AlGa2ScN4 (#65) (+1% biaxial strain in the (010) plane) was studied in GGA-PBEsol, where its V/N equals 9.7 Å^3/atom.
Within GGA-PBEsol, Al2Mo2Ti (#127) is found to have a C33 of 306.7 GPa, a C44 of 126.5 GPa, a Poisson's ratio (Voigt–Reuss–Hill average) of 0.243, a longitudinal wave velocity of the polycrystalline aggregate of 7.101 km s⁻¹, a transverse elastic wave velocity in the polycrystal of 4.139 km s⁻¹ and a Debye temperature from elastic constants of 551.3 K.
Pt5Ta (#12) (+3% biaxial strain in the (001) plane) was studied in r2SCAN+SOC, where its electronic density of states near the Fermi level (within about 0.2 eV) equals 0.612 states/eV per atom, its strain energy E_s equals 28.73 meV atom⁻¹ and its mean biaxial stress (tension positive) equals 9.535 GPa.
Ga3Co6Nb2Ti (#71) was studied in MACE-MPA-0 (machine-learned potential), where its G_VRH equals 64.00 GPa, its isotropic Young's modulus in the Voigt–Reuss–Hill (VRH) scheme equals 173.6 GPa, its highest Γ-point phonon frequency of the simulation cell equals 248.2 cm⁻¹, its mixing enthalpy with respect to Fm-3m TiCo2Ga and Fm-3m NbCo2Ga equals 1.501 meV atom⁻¹, its Poisson's ratio (Voigt–Reuss–Hill average) equals 0.356 and its longitudinal wave velocity of the polycrystalline aggregate equals 5.783 km s⁻¹.
Within PET-OMAD-S (machine-learned potential), ZnTi2Ge3 (#38) (-1% biaxial strain in the (100) plane) is found to have a strain energy E_s of 1.907 meV atom⁻¹ and a mean biaxial stress (tension positive) of -1.983 GPa.
VHfO4 (#109) was studied in HSE (remark: doubtful), where its calculated bandgap energy equals 2.17 eV.
Within HSE, YZnAsO (R-3m) is found to have a V/N of 17.5 Å^3/atom.
Within GGA-PBEsol, MgHg2PbS4 (#82) is found to have a C33 of 61.72 GPa, a C44 of 2.94 GPa, a highest Γ-point phonon frequency of the simulation cell of 318.0 cm⁻¹, a Poisson's ratio (Voigt–Reuss–Hill average) of 0.452, a longitudinal wave velocity of the polycrystalline aggregate of 3.167 km s⁻¹ and a transverse elastic wave velocity in the polycrystal of 0.941 km s⁻¹.